formula  case  method  distance from the Br centre to the nearest ligand F atom [Å]  maximum centre-to-ligand Br–F distance [Å]  θ<sub>min</sub>(F–Br–F) [°]  largest angle subtended at Br by two F atoms [°]
gaseous BrF4⁺  singlet, cation of: bromine tetrafluoride  ωB97X-D3(BJ)  1.662  1.712  87  169